We ran r2SCAN on the (101̄3) facet of SrZn₂Sb₂ (space group P3̄m1) and found that its surface energy per unit area is 0.5 J/m². When the (111) facet of CrPd₂Cu (space group P4/mmm) is calculated with r2SCAN, the surface energy per unit area is 1.5 J/m². We ran r2SCAN on the (112) surface of NbCoB2 (space group Pnma) and found that its surface energy per unit area is 3.1 J/m². When the (110) facet of Nb₅Sn (space group Cmmm) is calculated with r2SCAN, the surface energy per unit area is 2.1 J/m². When the (110) facet of Ti₂MoIr (space group Fm3̄m) is calculated with r2SCAN, the surface energy per unit area is 2.6 J/m². When the (11-22) surface of HfZr (space group P-6m2) is calculated with r2SCAN, the surface energy per unit area is 2.0 J/m². We ran r2SCAN on the (201) facet of Nb₁₃In₃ (space group Fm3̄) and found that its surface energy per unit area is 2.2 J/m². We ran r2SCAN on the (100) surface of CdInAsS (space group Pmn21) and found that its surface energy per unit area is 0.5 J/m². When the (213) facet of YIr₂B₂C (space group I4/mmm) is calculated with r2SCAN, the surface energy per unit area is 2.0 J/m². We ran r2SCAN on the (021) facet of Na₂PdSe₂ (space group Cmc2₁) and found that its surface energy per unit area is 0.4 J/m². When the (213̄1) facet of Tl₃AsS₃ (space group R3m) is calculated with r2SCAN+rVV10, the surface energy per unit area is 0.4 J/m². When the (110) facet of Be₂Si₂As₃P (space group C2) is calculated with r2SCAN, the surface energy per unit area is 1.1 J/m². We ran r2SCAN on the (001) facet of Hf₈RuTe₆ (space group Pmmn) and found that its surface energy per unit area is 0.6 J/m². When the (0001) facet of pilsenite (Bi₄Te₃) is calculated with LDA, the surface energy per unit area is 0.2 J/m². We ran r2SCAN on the (202̄1) facet of aluminum carbide (space group P6₃mc) (remark: may be polar) and found that its surface energy per unit area is 1.9 J/m². We ran r2SCAN on the (013) facet of NbCoSi (space group Pnma) (no spin) and found that its surface energy per unit area is 2.8 J/m². We ran r2SCAN on the (202̄1) facet of Ta₂GaC MAX phase (space group P6₃/mmc) and found that its surface energy per unit area is 2.2 J/m². We ran r2SCAN on the (010) surface of Cu8SiS6 (space group Pmn21) and found that its surface energy per unit area is 0.3 J/m². We ran r2SCAN on the (213̄0) facet of CaTa₂N₃ (space group P6₃/mcm) and found that its surface energy per unit area is 1.8 J/m². When the (041) facet of Zr₃Bi₂Sb (space group Cmcm) is calculated with r2SCAN+rVV10, the surface energy per unit area is 1.2 J/m². When the (116) facet of LiZn₃Se₄ (space group I4̄2m) is calculated with r2SCAN+rVV10, the surface energy per unit area is 0.4 J/m². When the (001) facet of MoPt₂ (space group Immm) is calculated with r2SCAN+rVV10, the surface energy per unit area is 2.9 J/m². We ran PBEsol on the (10-1) surface of Co2GeAs (space group P21/c) (no spin) and found that its surface energy per unit area is 1.9 J/m². When the (150) facet of YPtIn₄ (space group Cmcm) is calculated with r2SCAN, the surface energy per unit area is 0.8 J/m². When the (100) facet of calcium bismuth tantalate (space group I4/mmm) is calculated with r2SCAN, the surface energy per unit area is 1.0 J/m². We ran r2SCAN on the (100) facet of TiTcB₂ (space group Pnma) and found that its surface energy per unit area is 3.0 J/m². When the (001) facet of HfWSi (space group Pnma) is calculated with r2SCAN, the surface energy per unit area is 2.7 J/m². We ran r2SCAN on the (111) facet of C15 YRh₂ and found that its surface energy per unit area is 1.9 J/m². When the (100) facet of defect chalcopyrite zinc gallium selenide (space group I4̄) is calculated with r2SCAN, the surface energy per unit area is 0.5 J/m². We ran r2SCAN on the (112) surface of Mg5Ag3 (space group I4/mcm) and found that its surface energy per unit area is 0.9 J/m². When the (001) facet of ThSbTe (space group P4/nmm) is calculated with r2SCAN+rVV10, the surface energy per unit area is 0.5 J/m². We ran r2SCAN on the (001) facet of Zr₄Zn₂O (space group C2/m) and found that its surface energy per unit area is 1.8 J/m².